Simulation summary

SnSi2 (Cm) / HSE06@PBE / calculated Eg (direct): 1.023 eV